formula	space group	system	functional	remark	result
monoclinic CrCsAs2S7	C2	-	PBEsol	not the ground state	net magnetic moment μ 0.27 μB/atom
HfMnAu6	C2/m	-	r2SCAN	-	longitudinal sound speed in the polycrystalline material 3.480 km s⁻¹; shear sound speed (polycrystalline) 1.514 km s⁻¹; Debye temperature from elastic constants 196.0 K
trigonal ordered In0.75Al0.25P0.5Sb0.5	P3m1	+1% equibiaxial strain in (10-10), other strain components zero	LDA	-	calculated energy gap 0.00 eV
monoclinic AgYSe2	C2/m	(100) in-plane biaxial strain of -1.5%	r2SCAN	-	orientationally averaged effective hole mass (harmonic average) 0.386 mₑ; ΔE vs. the undeformed cell 3.427 meV/atom; average in-plane stress (σxx + σyy)/2 (tensile > 0) -1.379 GPa